| Compound | Symmetry | Case | Functional | Remark | Result |
|---|---|---|---|---|---|
| NTa2 | P-31m | interstitial Ti (Ti(i)) diffusion | HSE06 on r²SCAN geometries | not checked against measurements; a lower, disordered structure isn't counted; a lower path may be missing; a hybrid on so coarse a k-mesh is unreliable in a metal | migration barrier within the (001) plane 1.10 eV |
| CHNC + O → CNC + OH reaction with all species adsorbed on Co(0001) | - | - | r²SCAN+rVV10//rev-vdW-DF2 | the same calculation in rev-vdW-DF2 missed its lab check | barrier height from the separately adsorbed reactants 1.20 eV |
| amorphous silicon oxyfluoride (SiOF) whose F atomic fraction is 7% (represented by Si36F8O68) | - | reaction Si-F + H2 → Si-H + HF of one molecule with one Si-F bond, search over bonds of this kind, lowest result | r²SCAN+rVV10 | this method missed its lab check on reaction energies; the glass is a bond-switching model | reaction energy ΔE (from the isolated molecule and bare glass, byproduct released as gas, negative if favorable) 1.44 eV |
| Mo3Si | Pm-3n | Si vacancy | r²SCAN + defect scattering theory | not checked against measurements | residual resistivity per atomic percent in the dilute limit 6.99 μΩ cm per at.% |
| hydrogenated amorphous SiCN with 21 atomic percent hydrogen (simulated as Si46N32C26H28) | - | reaction Si-N + NH3 → Si-NH2 + H-N of one molecule with one Si-N bond, N bound to 3 Si is displaced from Si with 2 N and 2 C ligands, at a single representative 1.86 Å bond forming Si–N–Si angles of 117° and 128° | PBE0-D3(BJ) on r²SCAN+rVV10 geometries | the glass is a bond-switching model; this glass's gap and easiest reactions may be those of defects | computed zone-centre energy gap of the cell prior to the molecule's arrival 3.24 eV; computed band gap Eg of the simulation cell (Γ point, pre-reactive complex) 3.18 eV; computed Γ-point electronic gap of the cell in the reaction's final state 3.08 eV |
| rebonded SB steps on clean Si(001)-(2×1) | - | reaction Si2H6(g) → Si2H5* + H* (dissociative adsorption) at the two atoms of the upper terrace's last dimer (bare Si and bare Si), A = 4.73 nm² per surface cell | HSE06-D3(BJ)//r²SCAN+rVV10 | r2SCAN+rVV10 missed its lab check on barriers; the steps were kept buckled, though a level form with spins is lower in some methods | surface reaction barrier from the adsorbed reactant, E_act 0.34 eV; ETS relative to separated reactants -0.49 eV; backward reaction barrier 2.06 eV; effective energy barrier (largest climb from any state to any later state on the path) 0.34 eV |
| amorphous SiO2 with 4.1 OH per nm² | - | reaction O-H* + HfCl4 → O-HfCl3* + HCl at a full inhibitor layer of benzotriazole (bound by benzotriazole + OH* → C6H4N3* + H2O; 2.1 per nm²), 1.45 nm² cell, gas at 10 Pa | transition-state theory on rev-vdW-DF2//r²SCAN+rVV10 | not checked against measurements; one patch of a glass that a learned potential made; the slab has a lower form; with estimated vibrations | log10 of the net turnover frequency in s⁻¹ at 150 °C, neglecting competing reactions 1.0; log10 of the net turnover frequency in s⁻¹ at 250 °C, neglecting competing reactions 0.8; log10 of the net turnover frequency in s⁻¹ at 350 °C, neglecting competing reactions 0.7 |
| Ir(CH2CHCH2)(CO)(ads) → Ir(CO)(ads) + CH2CHCH2(ads) on IrSi(011) with Si termination, axes b < a < c | - | - | rev-vdW-DF2 | this method puts whole depositions too far uphill | ΔE of reaction with adsorbates at infinite separation -0.06 eV |
| Ta(C2H5)Br4···Zn(C2H5)Br product complex formed by gas-phase ligand exchange between TaBr5 and Zn(C2H5)2 | - | total electron spin 0 | ωB97X-D3(BJ) | - | Ta-Br bond length (bond that breaks during the reaction) 2.64 Å; Ta-Br Mayer bond order (bond broken by the reaction) 0.72; Zn-C bond length (bond that breaks during the reaction) 4.50 Å; Zn-C Mayer bond order (bond broken by the reaction) 0.00; d(Ta–C) for the bond formed by the reaction 2.13 Å; Mayer bond order of the Ta–C bond formed in the reaction 1.13 |
| polar o-ZrO2 with 6.25% of the cations replaced by Ge | - | (111) film, -2% biaxial strain, Zr30Ge2O64 SQS cell, homogeneous polarization switching via the tetragonal phase | r²SCAN+rVV10 | - | saddle-point volume per cation site 33.40 Å^3; computed band gap (at the transition state) 4.43 eV |
| the gas-phase dissociative ionization e⁻ + MoCpMe2 → MoCpMe⁺ + CH3 + 2 e⁻ | - | - | ωB97M-V//ωB97X-D3(BJ) | not checked against measurements; a ground state's spin is unsure | thermochemical onset at 0 K 8.52 eV |
| amorphous indium gallium zinc oxide with an atomic ratio of In:Ga:Zn = 1:3:2 | - | O atom (bonded to 2 Ga and 1 Zn at 1.83 to 2.03 Å) (the higher in coupling of 2 such), quenched sample no. 1, free of defects | HSE06 on r²SCAN geometries | such values missed their lab check; a learned potential made the glass | NQCC C_Q for ¹⁷O 5.46 MHz |
| the gas-phase dissociative ionization e⁻ + SiH2(CO) → SiH2⁺ + CO + 2 e⁻ | - | - | PBE0-D3(BJ)//ωB97X-D3(BJ) | not checked against measurements | thermochemical onset at 0 K 10.28 eV |
| gas-phase reaction ZnCl(NHMe) → ZnHCl + HN=CH2 | - | - | ωB97M-V//PBE0-D3(BJ) | not checked against measurements | enthalpy of activation at 298 K (one step) 183.9 kJ/mol; Gibbs free energy of activation at 298 K and 1 bar (one step) 188 kJ/mol; Gibbs free energy of activation at 500 K and 1 bar (one step) 190 kJ/mol; Gibbs free energy of activation at 700 K and 1 bar (one step) 193 kJ/mol |
| B migration along a Σ3 [1-10](111) symmetric tilt boundary of bcc-W | - | - | r²SCAN | this method missed its lab check | Em(B_i) along [1-10] 2.44 eV; Em(B_i) along [11-2] 2.44 eV |
| diamond-cubic Ge | - | Mn in an interstitial position, lowest-energy structure taken separately for each charge | HSE | - | ΔEf (q = +1, EF = E_VBM) at a hydrostatic volume change ΔV/V0 = -1.5% 84 meV; ΔEf (q = +1, EF = E_VBM) at a hydrostatic volume change ΔV/V0 = +1.5% -82 meV; ΔEf at -2% biaxial strain in the (001) plane, lowest-energy defect orientation, q = +1, EF = E_VBM 217 meV; ΔEf at +2% biaxial strain in the (001) plane, lowest-energy defect orientation, q = +1, EF = E_VBM 4 meV; E_form(ε = -1%) − E_form(ε = 0), uniaxial σ ∥ [110], q = +1, EF = EV, lowest-energy orientation 92 meV; E_form(ε = +1%) − E_form(ε = 0), uniaxial σ ∥ [110], q = +1, EF = EV, lowest-energy orientation -1 meV |
| As2Hf3 | Pnma | structure optimized with r2SCAN, axes chosen so that a > c > b | HSE | - | ballistic conductance per unit area across the (111) plane 0.220 ×10¹⁵ S/m² |
| gas-phase reaction Hf(CH3)2Cp2 + SiCl(OSiH3)3 → Hf(CH3)Cp2Cl + Si(CH3)(OSiH3)3 | - | second reactant: a molecular model of a chloride; surface modeled: silica | PBE0-D3(BJ)//ωB97X-D3(BJ) | not checked against measurements | enthalpy of reaction at 298 K -117.6 kJ/mol |
| amorphous indium gallium zinc oxide with an atomic ratio of In:Ga:Zn = 1:1:4 | - | O atom (of a hydroxyl; neighbours Zn at 2.07 Å (which has 4 O), In at 2.22 Å (5 O); H at 0.998 Å; 1.0 Å from the defect) at interstitial H (charge +1; as a hydroxyl; nearest metals Zn at 2.5 Å, In at 2.6 Å, Ga at 2.7 Å, In at 2.8 Å and Zn at 2.9 Å) | LAK on r²SCAN geometries | such values missed their lab check; a learned potential made the glass | NQCC C_Q for ¹⁷O 3.75 MHz; EFG asymmetry parameter η 0.85 |
| TiCpCl adsorbed on Si-terminated C54-TiSi2(111) precovered with 8.8 Si per nm² | - | in-plane cell area 1.36 nm² | rev-vdW-DF2 | - | minimum adsorbate–surface Ti–Si distance 2.72 Å; r_max(Ti–C), adsorbate-internal bonds 2.38 Å; intramolecular C–C bond length of the adsorbed species 1.42 Å; intramolecular Ti–Cl bond length of the adsorbed species 2.35 Å |
| bare Ru(0001) | - | tetrakis(dimethylamido)hafnium adsorbed on a full inhibitor layer of aniline (bound by aniline → C6H6N* + ½ H2; 1.9 per nm²), 1.57 nm² cell | r²SCAN+rVV10 | not checked against measurements | adsorption energy of the intact molecule, negative when bound -1.15 eV |
| P_S substitutional impurity in free-standing monolayer GeS with a puckered honeycomb lattice | - | - | HSE | such values missed their lab check | (1+/0) level relative to the valence band maximum 0.32 eV; (1+/0) level's depth below the conduction band minimum 2.14 eV; vacuum-referenced (+1/0) charge transition level -5.27 eV; (0/1-) level relative to the valence band maximum 1.06 eV; (0/1-) level's depth below the conduction band minimum 1.40 eV; vacuum-referenced (0/-1) charge transition level -4.53 eV |
| free-standing (001) slab of tetragonal (P42/nmc) HfO2 with 8 cation layers | - | orientation given for a 3.6 × 3.6 × 5.2 Å bulk cell, top and bottom each with 2 × (O exchanged for 2 F) per 25 Å² | r²SCAN+rVV10 | not checked against measurements; the film left that phase as it relaxed, and what it became depends on the search | deviation of the cation interplanar spacing d_1,2 from its bulk value (planes indexed from the surface, averaged over the two film surfaces) -1.2 %; deviation of the cation interplanar spacing d_2,3 from its bulk value (planes indexed from the surface, averaged over the two film surfaces) -2.0 %; deviation of the cation interplanar spacing d_3,4 from its bulk value (planes indexed from the surface, averaged over the two film surfaces) -1.8 %; deviation of the cation interplanar spacing d_4,5 from its bulk value (planes indexed from the surface, averaged over the two film surfaces) -1.9 % |
| P-doped silica glass (PSG, atomic P/Si = 1/8, Si32P4O74 supercell) | - | one CO2 molecule | rev-vdW-DF2 on r²SCAN+rVV10 geometries | not checked against measurements; the glass is a bond-switching model; in some cells what the saddle joins is unconfirmed, or the barrier is only a lower bound for its path | overall permeation barrier along the optimal minimum-energy path (MEP) through the glass, referenced to the isolated gas species (5-cell median) 0.95 eV; median diffusion barrier over 5 cells (highest point on the lowest-barrier path through the glass, relative to the lowest-energy site) 1.29 eV |